DFT results

Formula  Space group  Case  Method  Remark  Result  measured
LaNiAs  P6_3/mmc  -  r2SCAN  -  formation energy -1.18 eV/atom  -
BaAu3Si2  C2/m  -  r²SCAN with the RPA's correction  -  mean energy of a set of vacancies with the RPA's correction 1.04 eV  -
NiTiTeO6  P4_2nm  neutral vacancy on the oxygen sublattice (VO), O-rich  r²SCAN+U  -  formation energy 2.85 eV  -
ScPd3Au2  Cmmm  (131) surface  r2SCAN  -  work function 4.61 eV  -
NiTi7(CO3)16  P-1  -  r2SCAN  -  largest atomic moment 1.62 μB; magnetisation 0.00 T  -
YInSe3  Pnma  -  HSE06  -  computed least direct gap 1.75 eV; computed band gap with spin-orbit coupling 1.73 eV  -
triclinic CaSi2O5  -  -  r2SCAN  -  electronic permittivity by r2SCAN 3.05  -
β-Ga2Se3  Cc  gallium-site zinc (ZnGa)  the study of a defect (r²SCAN, along one configuration coordinate)  -  width of the defect's emission band at half its height, at 300 K 0.27 eV; defect's Huang-Rhys factor 8.6  -
ZnGeTeO6  P-31c  (11-24) surface  r2SCAN  -  surface energy 0.88 J/m2  -
V2Co21B6  Fm-3m  -  r2SCAN  -  elongation of the equilibrium shape 1; flatness of the equilibrium shape 1; mean surface energy of the equilibrium shape 2.778 J/m²; formation energy of a 5 nm particle 0.036 eV per atom; sphericity of the equilibrium shape 0.98  -
TlIn5Se7  P21/m  (102) surface  r²SCAN+rVV10  -  surface energy 0.44 J/m2  -
(20-1) Er3CuGe3 surface  C2/m  -  RPBE  -  adsorption energy of C by RPBE 3.06 eV  -
Sr2ZnS3  Pnma  Bi on S's site  the study of a defect (r²SCAN, against HSE06's band edges)  -  defect's formation energy in mid-gap, under the growth that favours it 1.78 eV  -
chalcopyrite MgSnSb2  -  -  r²SCAN+rVV10  -  formation energy -0.19 eV/atom  -
(111) Y2Zr2O7 surface  Fd-3m  -  r2SCAN  may be polar  surface energy 1.47 J/m2  -
Ta4Nb2C5  C2/m  -  r2SCAN  -  density 12.15 g/cm³; energy above competing phases 5 meV/atom; cohesive energy 8.23 eV/atom; states at Fermi level 0.33 per eV per atom  -
(11-22) Nb5Ge3C surface  P6_3/mcm  -  the study of adsorption in HSE06 (starting from r²SCAN's structures)  -  adsorption energy of H by HSE06 -0.97 eV; adsorption energy of N by HSE06 -1.52 eV; adsorption energy of H less that of N by HSE06 0.55 eV  -
Na2Zn(PO4)(OH)  P2_1/c  -  r2SCAN  -  shear modulus 25 GPa; Young's modulus 65 GPa  -
Ag2HgSnTe4  I-42m  -  HSE06, intrinsic part, bands filled at 300 K  -  spin Hall conductivity in HSE06 -3 ħ/e S/cm; spin Hall conductivity in HSE06 with the spin along its own flow 2 ħ/e S/cm  -
HfTiNbC3  Imm2  -  r2SCAN  -  volume 11.3 Å³/atom  -
(10-10) GaN surface  -  -  r2SCAN  -  ionization potential 5.86 eV  GaN (P63mc): ionisation energy = 7.5 eV (p-type; sum of electron affinity and band gap)
Ba3CoO5  I4/mcm  -  r2SCAN  -  magnetic moment 0.00 μB/atom  -
K3SiO3(NH2)  P-1  -  HSE06  -  computed least direct gap 5.33 eV  -
KSrVO4  P212121  -  r2SCAN  -  bulk modulus 64 GPa  -